First-principles data

In experiments on MgS (Fm-3m), the bulk modulus is 78.9 GPa. With LDA, we obtain for wurtzite MgS [P63mc] a bulk elastic modulus of 59 GPa.
Calculations on Ca4SbBiO [I4mm] with r2SCAN yield a hole effective mass (harmonic mean over directions) of 0.259 m_0, a polycrystalline shear modulus in the Voigt-Reuss-Hill approximation of 33.33 GPa, a Hill Young's modulus EH of 80.87 GPa, a C11 of 105.7 GPa and a C12 of 25.82 GPa.
Calculations on calcium palladium germanide (CaPd2Ge2) [I4/mmm] with PBEsol yield a mean atomic volume of 18 A^3/atom.
With PET-OMAD-S (machine-learned potential), we obtain for Al3NPAs [P3m1] a wavenumber of the lowest-lying optical phonon at the Brillouin zone centre (negative if imaginary) of 67.76 1/cm.